{"compound": "tetragonal Ti₄PtZn(101)", "space_group": "P4/mmm", "system": "8.9 Å film", "method": "r²SCAN+SOC", "vacuum work function [eV]": 3.18}
{"compound": "monoclinic Sc₂W₂C₃(001)", "space_group": "C2/m", "system": "5.2 Å film", "method": "r²SCAN", "vacuum work function [eV]": 4.68}
{"compound": "tetragonal CoPt₃(100)", "space_group": "I4/mmm", "system": "5.7 Å film", "method": "WC", "vacuum work function [eV]": 5.17}
{"compound": "Y3GeTe2", "space_group": "P-3m1", "system": "(10-10) surface, 11.0 Å film", "method": "HSE", "vacuum work function [eV]": 3.38}
{"compound": "CaPd2GeSi", "space_group": "I4mm", "system": "(100) surface, 6.3 Å film", "method": "r²SCAN", "vacuum work function [eV]": 3.91}
{"compound": "ZrTiMoPd", "space_group": "F-43m", "system": "(110) surface, 6.8 Å film", "method": "GGA-PBEsol", "vacuum work function [eV]": 4.40}
{"compound": "trigonal Sc₂Pd₃Al(101̄0)", "space_group": "P3̄m1", "system": "7.8 Å film", "method": "r²SCAN+D3(BJ)", "vacuum work function [eV]": 3.80}
{"compound": "NiGe", "system": "(10-10) film, about 10 Å thick", "method": "GGA-PBEsol", "vacuum work function [eV]": 4.71}
{"compound": "hexagonal SrPtSb(112̄0)", "space_group": "P6̄m2", "system": "6.8 Å film", "method": "r²SCAN+SOC", "vacuum work function [eV]": 3.79}
{"compound": "monoclinic GeSiC(010)", "space_group": "Cm", "system": "5.0 Å film", "method": "r²SCAN", "vacuum work function [eV]": 4.59}
{"compound": "hexagonal Zr₆SiSb₂(101̄0)", "space_group": "P6̄2m", "system": "13.0 Å film", "method": "r²SCAN+SOC", "vacuum work function [eV]": 3.74}
{"compound": "rhombohedral Sc₂SiSe(112̄0)", "space_group": "R3̄m", "system": "7.6 Å film", "method": "r²SCAN+SOC", "vacuum work function [eV]": 4.07}
{"compound": "orthorhombic Cr₄Ni(001)", "space_group": "Fmmm", "system": "9.9 Å film", "method": "DFT-LDA", "vacuum work function [eV]": 4.51}
{"compound": "tetragonal MoRuAl(110)", "space_group": "I4mm", "system": "6.2 Å film", "method": "BEEF-vdW", "vacuum work function [eV]": 4.63}
{"compound": "Nb5Mo", "space_group": "Cmmm", "system": "(010) surface, 20.5 Å film", "method": "SG4", "vacuum work function [eV]": 4.51}
{"compound": "tetragonal Ir₂PdSi₂(100)", "space_group": "P4/mbm", "system": "17.5 Å film", "method": "r²SCAN+SOC", "vacuum work function [eV]": 5.05}
{"compound": "tetragonal NbRuCu(110)", "space_group": "I4mm", "system": "9.1 Å film", "method": "HSE", "vacuum work function [eV]": 4.58}
{"compound": "tetragonal Hf₄RuRh₃(100)", "space_group": "I4/mmm", "system": "9.0 Å film", "method": "HSE", "vacuum work function [eV]": 4.23}
{"compound": "tetragonal Sc₅Bi₄Te(100)", "space_group": "I4/m", "system": "9.3 Å film", "method": "N12", "vacuum work function [eV]": 3.57}
{"compound": "tetragonal NbRhPtCu(100)", "space_group": "I4̄m2", "system": "7.8 Å film", "method": "vdW-DF3-opt1", "vacuum work function [eV]": 4.90}
{"compound": "tetragonal HfTa₄Nb₅(101)", "space_group": "P4/mmm", "system": "6.4 Å film", "method": "rev-vdW-DF2", "vacuum work function [eV]": 4.02}
{"compound": "hexagonal V₄ZnC₂S(112̄0)", "space_group": "P6̄m2", "system": "7.5 Å film", "method": "N12", "vacuum work function [eV]": 3.80}
{"compound": "tetragonal Ti₂CoGa(110)", "space_group": "P4/mmm", "system": "7.8 Å film", "method": "HSE", "vacuum work function [eV]": 4.22}
{"compound": "YNi₂Ga", "system": "(112̄0)-oriented film, about 12 Å thick (on the ordered crystal's own axes), with Al for the outermost Ga", "method": "HSE", "vacuum work function [eV]": 4.09}